Simulation summary

PET-MAD-S 1.6 (machine-learned potential) run on barium fluosilicate (R-3m) finished: lowest zone-center optical phonon frequency (negative if imaginary) = -43.50 cm^-1
vdW-DF3-opt2 run on HfTiSn2S4Se4 (P1) finished: average volume per atom = 23.7 A^3/atom
r2SCAN run on Co2PdPt5 (I4/mmm), [001] axis strained uniaxially by -1.2% finished: near-Fermi-level density of states (DOS, window half-width ≈ 0.2 eV) = 0.775 states/eV per atom, spin polarisation of the electronic states near the Fermi level = -19.08 %, max. atomic spin moment ms = 2.276 Bohr magnetons, tension-positive uniaxial stress = -2.281 GPa
r2SCAN run on Ca6SeSTe4 (C2/m) finished: D_calc = 4.018 g/cc, ⟨dNN⟩ = 3.058 angstrom, unit-cell parameter a = 22.81 angstrom, b-axis lattice constant = 4.374 angstrom, length of lattice vector c = 7.572 angstrom, β (conventional cell) = 109.4 degrees
vdW-DF3-opt1 run on NiCuTe (F-43m) finished: lowest zone-center optical phonon frequency (negative if imaginary) = 123.6 cm^-1
PBEsol run on ZnGaAlS2O2 (C2) finished: aggregate compressional wave velocity VP = 5.472 km/s, transverse sound velocity vt of the polycrystalline aggregate = 2.979 km/s, θD^el = 390.8 K
PBEsol run on ordered Mg0.5Cd0.5Se (P21/m) finished: lowest zone-center optical phonon frequency (negative if imaginary) = 15.45 cm^-1
HSE06 run on T′-La2CuO4 (I4/mmm), +2% biaxial strain in the (110) plane finished: calculated electronic band gap = 0.00 eV
HISS+SOC run on platinous sulfide (P42/m), under biaxial strain of -0.75% in the (001) plane finished: calculated electronic band gap = 1.91 eV; vs experiment: unstrained PtS (P42/mmc): optical gap = 0.8 eV (298 K)
PET-MAD-S 1.6 (machine-learned potential) run on CsRbCa2Sb2 (P4mm) finished: lowest zone-center optical phonon frequency (negative if imaginary) = 49.02 cm^-1, directionally averaged lattice thermal conductivity κL at room temperature = 1.585 W/m-K, lattice contribution to the thermal conductivity normal to the c axis at room temperature = 1.916 W/m-K, κL,c(300 K) = 0.924 W/m-K, average κL at room temperature (isotopically pure) = 1.606 W/m-K
SG4 run on Ge3SeS5 (P3m1) finished: calculated electronic band gap = 0.00 eV
WC run on CaPdCuZn (R3m) finished: average volume per atom = 19.1 A^3/atom